Calculations on ThTlPb4 [P4/mmm] with r²SCAN+rVV10 yield a bulk modulus of 52 GPa, a shear modulus of 15 GPa and a Young's modulus of 42 GPa.